Calculated properties

[SCAN] ScGaAlN3 (space group I4mm) (remark: doubtful): average electron effective mass = 0.31 mₑ
[GLLB-SC] rock-salt CaSe (space group Fm-3m), +1.5% uniaxial strain along [001] (remark: doubtful): average electron effective mass = 0.40 mₑ